Within ωB97X-D3(BJ), the transition state of the gas-phase protolysis Ga(C2H5)3 + HCOOH → Ga(C2H5)2(HCOO) + C2H6 (singlet path) is found to have an imaginary frequency magnitude of 1127 cm⁻¹ and a net charge of the first reactant fragment from Hirshfeld population analysis of 0.02 e.
H at a subsurface interstitial site of Pt(111) (hydrogen overlayer of 14.8 atoms/nm² (7 per cell), most loosely bound atom at its most stable interstitial site 2.15–4.3 Å deep, others left adsorbed) was studied in r2SCAN+rVV10 on rescaled rev-vdW-DF2 geometries (remark: the same calculation in rev-vdW-DF2 missed its lab check on pure metals), where its energy difference ΔE with respect to H at the surface adsorption site equals 0.81 eV.
Within CCSD(T)//ωB97X-D3(BJ), the gas-phase dissociative electron attachment e⁻ + AgCp → Ag + Cp⁻ (remark: not checked against measurements) is found to have a thermochemical threshold at 0 K of -0.24 eV.
Within r2SCAN ΔSCF, an O atom (neighbours Ga at 1.87 Å (which has 5 O), Ga at 1.89 Å (5 O), In at 2.07 Å (5 O); 3.64 Å from the defect) at an O vacancy (charge +2; the missing O was bonded to 3 In; nearest metals In at 1.9 Å, In at 2.3 Å, In at 2.4 Å, In at 3.1 Å and Ga at 3.2 Å) in indium gallium oxide (amorphous, 1 In per 1 Ga) (remark: not checked against measurements; a learned potential made the glass; without the cell's charged background, about 0.2 eV higher per unit of positive charge) is found to have a ΔBE(O 1s) relative to the O mean in the defect-free film of -0.40 eV.